## AlInSTe (C2)
revTPSS results
remark: doubtful: the gap is so narrow that the bands may be inverted
average electron effective mass: 0.36 m_0

## PbO (Pmn21), sheet, 2 layers
PBE+D3(BJ) results
average electron effective mass: 0.29 m_0

## WMoO6 (tungsten molybdenum oxide) (Pm)
PBEsol results
remark: doubtful
average electron effective mass: 0.82 m_0

## diantimony triselenide (Sb2Se3) (Pnma), 2D slab, 2 monolayers
PBE+D3(BJ) results
remark: doubtful
average electron effective mass: 0.19 m_0

## tetradymite Bi2Te2S
r2SCAN+D3(BJ) results
average electron effective mass: 0.11 m_0

## WTeMo2O12 (P4)
PBEsol results
remark: doubtful
average electron effective mass: 0.22 m_0

## Ga4AlP3Sb2 (Cm)
LDA results
average electron effective mass: 0.23 m_0

## Lu2GaAlO6 (C2/m)
PBE+D3 results
average electron effective mass: 0.37 m_0

## AlScYLaO6 (R3)
vdW-DF-C09 results
average electron effective mass: 1.74 m_0

## BiSbSe2Te (C2/m), sheet, 1 layer
vdW-DF-cx results
average electron effective mass: 0.11 m_0

## SnRbCsBr3I3 (C2)
PBEsol results
remark: doubtful: the gap is so narrow that the bands may be inverted
average electron effective mass: 0.22 m_0

## CsRb2Sn3I9 (cesium rubidium tin iodide) (P-3m1)
PBE+D3 results
average electron effective mass: 0.09 m_0